tantalum nitride (TaN) in #187, free-standing (0001) nanofilm (thickness 1.88 nm), 13 atomic planes, top and bottom surfaces terminated by tantalum
functional: r2SCAN
remark: magnetic here, unlike the bulk, perhaps spuriously; functionals differ widely on its moments; another spin state competes
electronic density of states at the Fermi energy, N(EF): 0.196 states/(eV atom)

electron-induced dipolar dissociation of gaseous Ta(OH)3 into Ta(OH)2⁺ and OH⁻
functional: PBE0-D3(BJ)//ωB97X-D3(BJ)
remark: not checked against measurements; a ground state's spin is unsure
thermodynamic threshold energy at 0 K: 10.45 eV

pristine W(110) compared to a-SiO2 with a surface OH density of 4.1 per nm², initial uptake of bis(cyclopentadienyl)dimethylhafnium after the inhibitor aniline (100 Pa; a layer with a one-molecule gap in each cell wherever it stays), at 10 Pa precursor
functional: transition-state theory on r2SCAN+rVV10 (no better than guessing on published processes)
remark: this method missed its lab check on sticking probabilities; first steps on ideal surfaces, not a film's selectivity; one patch of a glass that a learned potential made; the slab has a lower form; this approach missed its lab check on selectivity; uptake on W(110) is rough
log10 of the ratio of the uptake rate on W(110) to that on SiO2 at 150 °C: 0.0

a shorted capacitor of polar (Pca21) Hf0.5Zr0.5O2 (001) between TaN(110) electrodes, 8 cation planes thick, ordered alloy, rock-salt TaN strained to fit the film, abrupt single-domain model, polarization counted from cubic fluorite
functional: TASK on r2SCAN+rVV10 geometries
remark: not checked against measurements
Ez in the film (+z along the out-of-plane polarization): -4.0 MV/cm

trivalent Si center back-bonded to two Si atoms and one O atom near the Si(001)/HfSiO4 interface, d = 0.6 Å into Si, interface 2: lower Si(001)/HfSiO4
functional: r2SCAN
remark: one site in one model; one charge is only metastable; a nearby site is lower; a lower state of another sort isn't counted; the same calculation in HSE06 failed its lab check
Fermi energy relative to the Si VBM at which charge states 0 and -1 are equally stable: 0.89 eV

a-Si3N4 with an areal density of 4.3 per nm² for NH2 and 4.3 per nm² for NH, reaction N-H* + RuCpEt(CO)2 → N-RuEt(CO)2* + CpH (RuCpEt(CO)2 = dicarbonyl(cyclopentadienyl)(ethyl)ruthenium) at a full inhibitor layer of acetic acid (bound by AcOH + NH2* → C2H3O2* + NH3; 4.3 per nm²), less one molecule per cell,, lateral cell area: 1.16 nm²
functional: ωB97M-V//r2SCAN+rVV10
remark: not checked against measurements; its edge-sharing tetrahedra may be unusually reactive; one patch of a glass that a learned potential made; the slab has a lower form
saddle-point energy relative to the isolated reactants: 1.86 eV
energy barrier with respect to the adsorbed state: 2.80 eV
shift of the transition-state energy by the inhibitor, inhibited less uninhibited surface, each at its best site: 0.59 eV
reaction energy to the adsorbed products, relative to the separated reactants: 1.14 eV
ΔE, separated reactants → separated products: 1.58 eV

amorphous In-Ga-Zn oxide (In:Ga:Zn = 2:3:1), Ga atom (bonded to 4 O; 2.35 Å from the defect) at interstitial H (charge +1; as a hydroxyl; nearest metals Ga at 2.4 Å, In at 2.6 Å, In at 2.9 Å, Zn at 3.0 Å and Ga at 3.1 Å)
functional: r2SCAN
remark: not checked against measurements; a learned potential made the glass; includes a lasting rearrangement of the glass; without the cell's charged background, about 0.2 eV higher per unit of positive charge; with the core hole its sign may differ
Ga 1s binding energy shift without final-state effects, relative to the Ga average in the defect-free film: 0.22 eV
initial-state Ga 1s core-level binding energy shift relative to the same atom in the defect-free structure: 0.36 eV

NiSi in Pnma, randomly placed Pt atoms on Ni sites, 12.0 per 100 lattice sites, or 24% of the Ni sites
functional: PBEsol
d_min(Pt–Pt): 2.73 Å
shortest Pt–Ni distance: 2.63 Å
shortest Pt–Si distance: 2.32 Å
d_min(Ni–Ni): 2.62 Å
shortest Ni–Si distance: 2.21 Å
d_min(Si–Si): 2.52 Å